First-principles data

Crystal	Symmetry	System	Theory	Remark	Result
wurtzite GaN	P63mc	Mg on Ga's site next to a vacancy of Ga, net spin 0 μB at charge 0 and 1 μB at charge -1, in a metastable form at charge -1	HISS	from an extrapolated curve; such barriers missed their lab check, and real ones can be far lower	classical h⁺ capture barrier (CCD curve crossing, q_initial = -1) 0.30 eV
w-AlN	-	lithium–sulfur complex (LiAl–SN), charge 0, spin 1/2, about Cs symmetry, nucleus: Al with 4 N at 1.89 to 1.90 Å, 2.82 Å from the atom with the most spin	DFT-HSE06	the isotropic part lacks core polarization	smallest-magnitude principal value of the ²⁷Al hyperfine tensor 6.00 MHz; principal ²⁷Al hyperfine coupling of second-largest magnitude 6.00 MHz; aluminum-27 A-tensor principal value with the largest magnitude 7.17 MHz
O vacancy with added N near the Al2O3/In0.5Ga0.5As(110) interface	-	on the amorphous Al2O3 side, 0.3 Å from interface 1 between Al2O3 and the top (110) face of In0.5Ga0.5As	DFT-HSE06	one site in one model; one charge is only metastable; the glass itself may hold the carrier; includes a wider rearrangement of the stack; this method missed its lab check	(0/-1) charge transition level above the VBM of In0.5Ga0.5As 0.88 eV
NiCl2(10-14)	-	ligand transfer Cl* + Sn(acac)2 → acac* + SnCl(acac), which hands acac to a top Ni atom (originally bonded to 5 Cl), cell area 1.44 nm²	rev-vdW-DF2//r²SCAN+rVV10	not checked against measurements; crowded by its periodic images	adsorption energy before reaction (negative if bound) -1.34 eV
alpha-quartz SiO2	P3221	carbon–fluorine complex (CSi–FO), total magnetic moment 0 μB for q = +1 and 1 μB for q = 0, metastable configuration at q = 0	DD-r²SCAN	other motions may carry the capture; such barriers missed their lab check, and real ones can be far lower	Marcus electron-capture barrier, q = +1 0.19 eV
zincblende ZnSe	-	lithium–vacancy complex (LiZn–VSe), net charge +1 e	DFT-r2SCAN	such values missed their lab check, which had only other elements	Se 3d core-electron binding energy shift ΔCEBE referenced to defect-free bulk (initial-state model, mean of 3 atoms at a distance of 3.0 Å from the defect centre) -0.21 eV; Zn 2p core-electron binding energy shift ΔCEBE referenced to defect-free bulk (initial-state model, mean of 3 atoms at a distance of 3.7 Å from the defect centre) 0.90 eV; Zn 2p core-electron binding energy shift ΔCEBE referenced to defect-free bulk (initial-state model, mean of 6 atoms at a distance of 4.2 Å from the defect centre) 0.19 eV; Se 3d core-electron binding energy shift ΔCEBE referenced to defect-free bulk (initial-state model, mean of 2 atoms at a distance of 4.2 Å from the defect centre) 0.47 eV; Zn 2p core-electron binding energy shift ΔCEBE referenced to defect-free bulk (initial-state model, mean of 3 atoms at a distance of 4.9 Å from the defect centre) 0.07 eV; Se 3d core-electron binding energy shift ΔCEBE referenced to defect-free bulk (initial-state model, mean of 3 atoms at a distance of 5.2 Å from the defect centre) 0.55 eV
corundum (Al2O3)	-	nitrogen–zinc complex (NO–ZnAl), charge +1, spin 1/2, about C1 symmetry, nucleus: Al with 5 O at 1.86 to 1.96 Å and 1 N at 2.03 Å, 2.03 Å from the atom with the most spin	PBEsol on HSE06 geometries	this charge is never the stable one; the isotropic part lacks core polarization	a_iso(²⁷Al) -18.0 MHz; ²⁷Al dipolar hyperfine coupling b (A∥ = a_iso + 2b) 0.60 MHz
bilayer of a-Al2O3 on top of a-InGaZn4O7	-	Zn atom (bonded to 3 O at 1.97 to 2.08 Å and 1 Zn at 2.51 Å; 1.7 Å from the defect's centre; 2.2 Å into the amorphous InGaZn4O7 from the interface) at an O vacancy (charge 0; 1.4 Å into the amorphous InGaZn4O7 from the interface) in a stack	PBEsol ΔSCF on HSE06 geometries	atoms' shifts narrowly missed their lab check; one small model of the interface	Zn 2p BE shift (reference: mean peak position inside the amorphous InGaZn4O7, defect absent) 0.05 eV; Zn 2p core-level shift in the initial-state approximation, relative to the average for atoms inside the amorphous InGaZn4O7 in the absence of the defect 0.71 eV; final-state contribution to the Zn 2p core-level shift relative to the mean line inside defect-free amorphous InGaZn4O7 -0.66 eV
cubic InP	F-43m	oxygen–silicon complex (OP–SiIn), charge 0, Cs symmetry, local vibrational mode: the 3rd highest of 8	DFT-r2SCAN	-	isotopic shift in harmonic frequency when the defect's ¹⁶O is replaced by ¹⁸O -1.5 cm-1; harmonic vibrational frequency shift on substituting ³⁰Si for the defect's ²⁸Si -5.8 cm-1
amorphous Ga-Zn oxide (Ga:Zn = 2:1)	-	O atom (bonded to 1 Ga and 2 Zn; 3.19 Å from the defect) at an O vacancy (charge 0; the missing O was bonded to 3 Ga; nearest metals Ga at 1.3 Å, Ga at 1.8 Å, Ga at 2.9 Å, Zn at 3.4 Å and Ga at 3.5 Å)	LAK on r²SCAN geometries	such values missed their lab check; a learned potential made the glass; includes a lasting rearrangement of the glass	C_Q(¹⁷O) 3.57 MHz
vacancy-compensated Sr-doped Pca2₁ Hf0.5Zr0.5O2, Sr on 3.12% of cation sites and vacancies on 1.56% of O sites	-	epitaxially strained to the (001) plane of the polar phase at -3% biaxial strain, in its own lowest-energy orientation, single Zr16Hf15SrO63 SQS	HSE06 on r²SCAN+rVV10 geometries	not checked against measurements	highest occupied level relative to that of the polar Pca2_1 film, aligned at the anions -0.09 eV; CBO with respect to the polar Pca21 film, aligned at the anions -0.13 eV
monoclinic HfO2(-111) hydroxylated to 2.3 bridged and 2.3 terminal OH groups/nm²	-	O atom (in C3H7AlO; bonded to C and Al, and to Hf of the surface) of the adsorbed product of the step O-H* + O-AlMe(OiPr)* → (O)2Al(OiPr)* + CH4 (earlier: AlMe2(OiPr) monomer binds at O-H and loses Me as CH4), adsorption density 0.76 nm⁻²	r²SCAN on r²SCAN+rVV10 geometries	the product may have lower forms	ground-state q_Bader(O) -1.37 e; final-state Bader charge of O, including the core-hole charge -0.80 e; increase in the adsorbate's Bader electron population with the core hole (an overestimate of the charge transfer) 0.20
SrO-terminated tetragonal SrTiO3(001), initially bare, with 5.0 O per nm² each replaced by 2 Br	-	reaction O(surface) + Br2(g) → 2 Br(surface) + 1/2 O2(g), cell area 1.21 nm²	r²SCAN+rVV10	not checked against measurements; a rebuilt layer, which a real surface needn't reach	average reaction energy from zero to this coverage -1.06 eV
β-Si3N4	-	vacancy–hydrogen complex (Va_Si–H_i), total magnetic moment 0 μB for q = +1 and 1 μB for q = 0, metastable configuration at q = 0	HISS	the same atoms are lower as another defect; such values missed their lab check	emission FWHM at 0 K for electron capture in charge state +1 0.64 eV
a free-standing (001) film of 6 cation layers cut from monoclinic (P21/c) Hf0.5Zr0.5O2	-	Hf and Zr in alternate planes, 2×1 cell, bare, doped with 1 Ta for Hf and 1 N for O per 53 Å² cell, dopants in the outermost cation layer at the face with the lower vacuum level before doping	r²SCAN on r²SCAN+rVV10 geometries	the same calculation in r2SCAN+rVV10 missed its lab check	E_seg (vs. film center, < 0 favorable) -0.645 eV per Ta
an extra Co atom in amorphous Zn2SiO4	-	charge +1, Fermi level at mid-gap, mean over cells' lowest sites	DFT-r2SCAN	not checked against measurements; a learned potential made the glass; charge or spin leaves the guest in some cells	insertion energy relative to bulk Co 0.36 eV; insertion energy relative to an isolated Co atom -4.27 eV
zinc-blende ZnS(110) with 1 ML of H2S (one per surface Zn), one-third dissociated into SH and H	-	band of the free S-H stretch of weakly hydrogen-bonded SH2 bonded to Zn (one mode per cell) at the reacting site after the step S-H* + HfCl4 → S-HfCl3* + HCl, simulation cell of 1.2 nm²	DFT-PBEsol	not checked against measurements; the product may have lower forms; rough, from few k-points	sum of the two in-plane components of the infrared intensity per cell 8.4 km/mol
near-interface Ga dangling bond (3 × N back bonds) with SH added, Si3N4 on polar GaN faces	-	depth 0.6 Å in the GaN, Ga-polar (0001) face against Si3N4, interface 1	DFT-HSE06	one site in one model; the site was built around H, so may be tight; a lower structure may be missing; the passivant also bonds to other atoms; a nearby site is lower; a lower state of another sort isn't counted; the defect moves or rebonds away from this site; its depth differs with its charge; not checked against measurements	passivation reaction energy (negative if exothermic) exchanging atoms with orthorhombic S8 and H2 molecules (Fermi level at mid-gap of GaN) -0.06 eV; passivation reaction energy (negative if exothermic) from H2S, releasing 1/2 H2, Fermi level at mid-gap of GaN 0.37 eV
RuSi	Pm-3m	compressed along the [111] axis, cell otherwise free to relax	DFT-r2SCAN	past the first instability in r2SCAN	Ru-Si bond length (most elongated or least shortened bond) under a compressive strain of 12% 2.591 Å; Ru-Si bond length (most elongated or least shortened bond) under a compressive strain of 14% 2.603 Å; Ru-Si bond length (most elongated or least shortened bond) under a compressive strain of 16% 2.614 Å; Ru-Si bond length (most elongated or least shortened bond) under a compressive strain of 18% 2.626 Å; Ru-Si bond length (most elongated or least shortened bond) under a compressive strain of 20% 2.639 Å; Ru-Si bond length (most elongated or least shortened bond) under a compressive strain of 22% 2.654 Å
crystalline InGaZnO4 (R3m) at a substitutional Ce doping level of 1.4×10²¹/cm³ (Zn-site fraction 11.1%)	-	Ga/Zn layer-ordered crystal, periodic neutral dopants, pristine r2SCAN cell, no SOC	TASK on r²SCAN geometries	the same calculation in HSE06 missed its lab check	m*e,opt 0.492 mₑ; Drude plasma frequency 1.95 eV
unmodified niobium (110)	-	ordered monolayer of the phosphonic acid C18H39O3P (R-PO(OH)2 → RPO3H* + ½ H2, R = octadecyl)	BEEF-vdW on rev-vdW-DF2 geometries	not checked against measurements; a small difference, which magnifies errors	differential reaction energy per molecule from 3.72 to 4.34 molecules/nm² (negative = favorable) -2.6 eV; differential reaction energy per molecule from 4.34 to 5.21 molecules/nm² (negative = favorable) -2.9 eV
PtAl2	Fm-3m	self-supporting film (orientation (100), thickness 1.08 nm), 7-layer slab, Al-terminated on both sides	PBEsol on rescaled r²SCAN geometries	not checked against measurements	E − E_bulk per atom (0 K, μ of excess atoms set to that of metallic Al) 0.287 eV/atom; surface energy per nominal area at 0 K (excess atoms referenced to Al metal) 1.45 J/m²
Rh	Fm-3m	random distribution of Zr on the Rh sublattice, c = 5.8/100 per lattice site, no phonons, direction-averaged	PBEsol + Kubo-Greenwood	-	residual resistivity ρ0 17.0 μΩ·cm; ρ_res/c (c = defect concentration) 2.9 μΩ cm per % of sites
monoclinic ZrO2	P21/c	tungsten incorporated on the zirconium sublattice (WZr), charge -1, spin 3/2, about C1 symmetry, nucleus: O with 3 Zr at 2.14 to 2.25 Å and 1 W at 2.15 Å, 2.15 Å from the atom with the most spin	r²SCAN on HSE06 geometries	in a test radical the isotropic part was over 25% off the all-electron value	isotropic hyperfine parameter a for ¹⁷O -1.71 MHz; ¹⁷O dipolar hyperfine coupling T (A∥ = a_iso + 2T) 1.08 MHz